DFT results

Calculations on CaBe2Ge2-type TbIr2Si2 with DFT (r2SCAN) yield a ħω_p of 4.11 eV, a Fermi velocity v<sub>F</sub> (rms) of 4.96 ×10⁵ m/s, a ρ<sub>0λ</sub> product of 15.6 ×10⁻¹⁶ Ω m², a smallest intraband plasma frequency of 2.32 eV, a maximum plasma frequency of 4.76 eV and a figure of merit ρλ along the optimal transport axis of 12.0 ×10⁻¹⁶ Ω m².
Calculations on PdCuAu5 (Cmmm) with DFT (r2SCAN) yield a ħω_p of 6.70 eV, a Fermi velocity v<sub>F</sub> (rms) of 10.2 ×10⁵ m/s, a ρ<sub>0λ</sub> product of 11.6 ×10⁻¹⁶ Ω m², a smallest intraband plasma frequency of 6.17 eV, a maximum plasma frequency of 7.29 eV and a figure of merit ρλ along the optimal transport axis of 10.3 ×10⁻¹⁶ Ω m².
Calculations on LaNb<sub>2</sub>Os<sub>2</sub> (I4/mmm) with DFT (r2SCAN) yield a ħω_p of 3.76 eV, a Fermi velocity v<sub>F</sub> (rms) of 4.23 ×10⁵ m/s, a ρ<sub>0λ</sub> product of 15.4 ×10⁻¹⁶ Ω m², a smallest intraband plasma frequency of 3.50 eV, a maximum plasma frequency of 3.89 eV and a figure of merit ρλ along the optimal transport axis of 14.7 ×10⁻¹⁶ Ω m².
Calculations on PtAg<sub>4</sub>Au (P4/mmm) with DFT (r2SCAN) yield a ħω_p of 7.43 eV, a Fermi velocity v<sub>F</sub> (rms) of 10.6 ×10⁵ m/s, a ρ<sub>0λ</sub> product of 10.0 ×10⁻¹⁶ Ω m², a smallest intraband plasma frequency of 6.67 eV, a maximum plasma frequency of 7.79 eV and a figure of merit ρλ along the optimal transport axis of 8.92 ×10⁻¹⁶ Ω m².
With DFT (r2SCAN), we obtain for Hf<sub>2</sub>Ti<sub>3</sub>Cu<sub>2</sub> (R3m) a ħω_p of 2.00 eV, a Fermi velocity v<sub>F</sub> (rms) of 2.03 ×10⁵ m/s, a ρ<sub>0λ</sub> product of 27.0 ×10⁻¹⁶ Ω m², a smallest intraband plasma frequency of 1.99 eV, a maximum plasma frequency of 2.01 eV and a figure of merit ρλ along the optimal transport axis of 26.4 ×10⁻¹⁶ Ω m².
Calculations on NbCo<sub>2</sub>Cu (P4/mmm) with DFT (r2SCAN) yield a ħω_p of 1.75 eV, a Fermi velocity v<sub>F</sub> (rms) of 3.28 ×10⁵ m/s, a ρ<sub>0λ</sub> product of 58.2 ×10⁻¹⁶ Ω m², a smallest intraband plasma frequency of 1.61 eV, a maximum plasma frequency of 1.99 eV and a figure of merit ρλ along the optimal transport axis of 48.0 ×10⁻¹⁶ Ω m².
Calculations on FeCoNi3 (Cmcm) with DFT (r2SCAN) yield a ħω_p of 6.35 eV, a Fermi velocity v<sub>F</sub> (rms) of 5.33 ×10⁵ m/s, a ρ<sub>0λ</sub> product of 8.90 ×10⁻¹⁶ Ω m², a smallest intraband plasma frequency of 6.30 eV, a maximum plasma frequency of 6.43 eV and a figure of merit ρλ along the optimal transport axis of 8.23 ×10⁻¹⁶ Ω m².
With DFT (r2SCAN), we obtain for Hf<sub>2</sub>Co<sub>2</sub>Ni (Immm) a ħω_p of 2.75 eV, a Fermi velocity v<sub>F</sub> (rms) of 2.38 ×10⁵ m/s, a ρ<sub>0λ</sub> product of 17.0 ×10⁻¹⁶ Ω m², a smallest intraband plasma frequency of 2.47 eV, a maximum plasma frequency of 2.97 eV and a figure of merit ρλ along the optimal transport axis of 15.0 ×10⁻¹⁶ Ω m².
With DFT (r2SCAN), we obtain for W<sub>3</sub>Mo<sub>4</sub>Cr (P4/mmm) a ħω_p of 6.22 eV, a Fermi velocity v<sub>F</sub> (rms) of 6.51 ×10⁵ m/s, a ρ<sub>0λ</sub> product of 8.92 ×10⁻¹⁶ Ω m², a smallest intraband plasma frequency of 5.85 eV, a maximum plasma frequency of 6.39 eV and a figure of merit ρλ along the optimal transport axis of 8.51 ×10⁻¹⁶ Ω m².
Calculations on YPdZnGa<sub>2</sub> (I-4m2) with DFT (r2SCAN) yield a ħω_p of 5.71 eV, a Fermi velocity v<sub>F</sub> (rms) of 6.67 ×10⁵ m/s, a ρ<sub>0λ</sub> product of 11.3 ×10⁻¹⁶ Ω m², a smallest intraband plasma frequency of 5.50 eV, a maximum plasma frequency of 6.09 eV and a figure of merit ρλ along the optimal transport axis of 9.95 ×10⁻¹⁶ Ω m².
With DFT (r2SCAN), we obtain for Ir<sub>3</sub>Zn<sub>5</sub> (Cmmm) a ħω_p of 4.63 eV, a Fermi velocity v<sub>F</sub> (rms) of 5.66 ×10⁵ m/s, a ρ<sub>0λ</sub> product of 13.9 ×10⁻¹⁶ Ω m², a smallest intraband plasma frequency of 3.93 eV, a maximum plasma frequency of 5.04 eV and a figure of merit ρλ along the optimal transport axis of 12.1 ×10⁻¹⁶ Ω m².
With DFT (r2SCAN), we obtain for Pd<sub>2</sub>CuAu (R3m) a ħω_p of 6.00 eV, a Fermi velocity v<sub>F</sub> (rms) of 6.13 ×10⁵ m/s, a ρ<sub>0λ</sub> product of 9.15 ×10⁻¹⁶ Ω m², a smallest intraband plasma frequency of 5.11 eV, a maximum plasma frequency of 6.40 eV and a figure of merit ρλ along the optimal transport axis of 7.53 ×10⁻¹⁶ Ω m².
Calculations on Ca<sub>2</sub>Cu<sub>4</sub>AuGe<sub>3</sub> (P-4m2) with DFT (r2SCAN) yield a ħω_p of 5.12 eV, a Fermi velocity v<sub>F</sub> (rms) of 6.98 ×10⁵ m/s, a ρ<sub>0λ</sub> product of 13.8 ×10⁻¹⁶ Ω m², a smallest intraband plasma frequency of 3.73 eV, a maximum plasma frequency of 5.69 eV and a figure of merit ρλ along the optimal transport axis of 11.5 ×10⁻¹⁶ Ω m².
Calculations on ScTe<sub>5</sub> (Cm) with r²SCAN+rVV10 yield a ħω_p of 3.01 eV, a Fermi velocity v<sub>F</sub> (rms) of 6.81 ×10⁵ m/s, a ρ<sub>0λ</sub> product of 37.7 ×10⁻¹⁶ Ω m², a smallest intraband plasma frequency of 1.17 eV, a maximum plasma frequency of 4.11 eV and a figure of merit ρλ along the optimal transport axis of 19.5 ×10⁻¹⁶ Ω m².
With DFT (r2SCAN), we obtain for Mn<sub>3</sub>NiPt<sub>4</sub> (I4/mmm) a ħω_p of 3.59 eV, a Fermi velocity v<sub>F</sub> (rms) of 4.35 ×10⁵ m/s, a ρ<sub>0λ</sub> product of 19.5 ×10⁻¹⁶ Ω m², a smallest intraband plasma frequency of 1.66 eV, a maximum plasma frequency of 4.24 eV and a figure of merit ρλ along the optimal transport axis of 14.6 ×10⁻¹⁶ Ω m².
Calculations on ThSi2-type gadolinium disilicide with DFT (r2SCAN) yield a ħω_p of 4.61 eV, a Fermi velocity v<sub>F</sub> (rms) of 5.87 ×10⁵ m/s, a ρ<sub>0λ</sub> product of 14.4 ×10⁻¹⁶ Ω m², a smallest intraband plasma frequency of 4.32 eV, a maximum plasma frequency of 5.14 eV and a figure of merit ρλ along the optimal transport axis of 11.8 ×10⁻¹⁶ Ω m².
With DFT (r2SCAN), we obtain for Sr2ZnSi3 (Fmmm) a ħω_p of 3.20 eV, a Fermi velocity v<sub>F</sub> (rms) of 4.70 ×10⁵ m/s, a ρ<sub>0λ</sub> product of 24.1 ×10⁻¹⁶ Ω m², a smallest intraband plasma frequency of 2.15 eV, a maximum plasma frequency of 3.75 eV and a figure of merit ρλ along the optimal transport axis of 18.8 ×10⁻¹⁶ Ω m².
With DFT (r2SCAN), we obtain for Rh<sub>5</sub>Ir (C2/m) a ħω_p of 8.46 eV, a Fermi velocity v<sub>F</sub> (rms) of 5.65 ×10⁵ m/s, a ρ<sub>0λ</sub> product of 4.12 ×10⁻¹⁶ Ω m², a smallest intraband plasma frequency of 8.27 eV, a maximum plasma frequency of 8.64 eV and a figure of merit ρλ along the optimal transport axis of 3.99 ×10⁻¹⁶ Ω m².
With DFT (r2SCAN), we obtain for FeRhIrGa (F-43m) a ħω_p of 4.60 eV, a Fermi velocity v<sub>F</sub> (rms) of 4.63 ×10⁵ m/s, a ρ<sub>0λ</sub> product of 16.0 ×10⁻¹⁶ Ω m² and a transport spin polarisation of 84 %.
Calculations on Pd<sub>6</sub>Au<sub>5</sub>In (Cmmm) with DFT (r2SCAN) yield a ħω_p of 5.67 eV, a Fermi velocity v<sub>F</sub> (rms) of 8.57 ×10⁵ m/s, a ρ<sub>0λ</sub> product of 13.8 ×10⁻¹⁶ Ω m², a smallest intraband plasma frequency of 5.40 eV, a maximum plasma frequency of 5.87 eV and a figure of merit ρλ along the optimal transport axis of 13.1 ×10⁻¹⁶ Ω m².
Calculations on LaNi<sub>9</sub>Si<sub>4</sub> (I4/mcm) with DFT (r2SCAN) yield a ħω_p of 2.95 eV, a Fermi velocity v<sub>F</sub> (rms) of 2.49 ×10⁵ m/s, a ρ<sub>0λ</sub> product of 15.1 ×10⁻¹⁶ Ω m², a smallest intraband plasma frequency of 2.65 eV, a maximum plasma frequency of 3.48 eV and a figure of merit ρλ along the optimal transport axis of 10.8 ×10⁻¹⁶ Ω m².
With DFT (r2SCAN), we obtain for CaZnSn (P63mc) a ħω_p of 1.65 eV, a Fermi velocity v<sub>F</sub> (rms) of 5.38 ×10⁵ m/s, a ρ<sub>0λ</sub> product of 103 ×10⁻¹⁶ Ω m², a smallest intraband plasma frequency of 1.29 eV, a maximum plasma frequency of 1.80 eV and a figure of merit ρλ along the optimal transport axis of 87.4 ×10⁻¹⁶ Ω m².
With DFT (r2SCAN), we obtain for Rh<sub>4</sub>Pd<sub>5</sub>Si<sub>4</sub> (I4/m) a ħω_p of 3.32 eV, a Fermi velocity v<sub>F</sub> (rms) of 3.22 ×10⁵ m/s, a ρ<sub>0λ</sub> product of 15.7 ×10⁻¹⁶ Ω m², a smallest intraband plasma frequency of 3.12 eV, a maximum plasma frequency of 3.69 eV and a figure of merit ρλ along the optimal transport axis of 12.4 ×10⁻¹⁶ Ω m².
With DFT (r2SCAN), we obtain for Sc<sub>6</sub>Se<sub>2</sub>S<sub>3</sub> (C2/m) a ħω_p of 2.53 eV, a Fermi velocity v<sub>F</sub> (rms) of 3.25 ×10⁵ m/s, a ρ<sub>0λ</sub> product of 28.2 ×10⁻¹⁶ Ω m², a smallest intraband plasma frequency of 1.93 eV, a maximum plasma frequency of 2.83 eV and a figure of merit ρλ along the optimal transport axis of 22.2 ×10⁻¹⁶ Ω m².
With DFT (r2SCAN), we obtain for La<sub>2</sub>AuAl<sub>3</sub> (Fmmm) a ħω_p of 2.82 eV, a Fermi velocity v<sub>F</sub> (rms) of 3.28 ×10⁵ m/s, a ρ<sub>0λ</sub> product of 21.6 ×10⁻¹⁶ Ω m², a smallest intraband plasma frequency of 2.28 eV, a maximum plasma frequency of 3.39 eV and a figure of merit ρλ along the optimal transport axis of 14.5 ×10⁻¹⁶ Ω m².
With DFT (r2SCAN), we obtain for V<sub>2</sub>FeRu (P4/mmm) a ħω_p of 4.43 eV, a Fermi velocity v<sub>F</sub> (rms) of 3.07 ×10⁵ m/s, a ρ<sub>0λ</sub> product of 8.54 ×10⁻¹⁶ Ω m², a smallest intraband plasma frequency of 4.22 eV, a maximum plasma frequency of 4.53 eV and a figure of merit ρλ along the optimal transport axis of 8.20 ×10⁻¹⁶ Ω m².
With DFT (r2SCAN), we obtain for Y<sub>2</sub>PtGa<sub>2</sub> (C2/m) a ħω_p of 3.03 eV, a Fermi velocity v<sub>F</sub> (rms) of 4.28 ×10⁵ m/s, a ρ<sub>0λ</sub> product of 24.8 ×10⁻¹⁶ Ω m², a smallest intraband plasma frequency of 1.87 eV, a maximum plasma frequency of 4.09 eV and a figure of merit ρλ along the optimal transport axis of 14.2 ×10⁻¹⁶ Ω m².
With DFT (r2SCAN), we obtain for YPt<sub>2</sub>ZnGa (I-4m2) a ħω_p of 5.56 eV, a Fermi velocity v<sub>F</sub> (rms) of 6.99 ×10⁵ m/s, a ρ<sub>0λ</sub> product of 11.5 ×10⁻¹⁶ Ω m², a smallest intraband plasma frequency of 4.79 eV, a maximum plasma frequency of 5.90 eV and a figure of merit ρλ along the optimal transport axis of 10.1 ×10⁻¹⁶ Ω m².
With DFT (r2SCAN), we obtain for ZrTiN<sub>2</sub> (I4<sub>1</sub>/amd) a ħω_p of 7.42 eV, a Fermi velocity v<sub>F</sub> (rms) of 7.54 ×10⁵ m/s, a ρ<sub>0λ</sub> product of 6.91 ×10⁻¹⁶ Ω m², a smallest intraband plasma frequency of 6.99 eV, a maximum plasma frequency of 7.63 eV and a figure of merit ρλ along the optimal transport axis of 6.51 ×10⁻¹⁶ Ω m².
With DFT (r2SCAN), we obtain for Ti<sub>2</sub>PdPt (Cmmm) a ħω_p of 4.77 eV, a Fermi velocity v<sub>F</sub> (rms) of 4.37 ×10⁵ m/s, a ρ<sub>0λ</sub> product of 9.91 ×10⁻¹⁶ Ω m², a smallest intraband plasma frequency of 4.43 eV, a maximum plasma frequency of 5.33 eV and a figure of merit ρλ along the optimal transport axis of 8.34 ×10⁻¹⁶ Ω m².
Calculations on EuMn2O3 (P-3m1) with r²SCAN+U yield a ħω_p of 0.96 eV, a Fermi velocity v<sub>F</sub> (rms) of 1.40 ×10⁵ m/s, a ρ<sub>0λ</sub> product of 112 ×10⁻¹⁶ Ω m², a smallest intraband plasma frequency of 0.00 eV, a maximum plasma frequency of 1.17 eV and a figure of merit ρλ along the optimal transport axis of 75.0 ×10⁻¹⁶ Ω m².
With DFT (r2SCAN), we obtain for CaPdSb (P-6m2) a ħω_p of 4.97 eV, a Fermi velocity v<sub>F</sub> (rms) of 8.10 ×10⁵ m/s, a ρ<sub>0λ</sub> product of 16.6 ×10⁻¹⁶ Ω m², a smallest intraband plasma frequency of 4.49 eV, a maximum plasma frequency of 5.81 eV and a figure of merit ρλ along the optimal transport axis of 12.1 ×10⁻¹⁶ Ω m².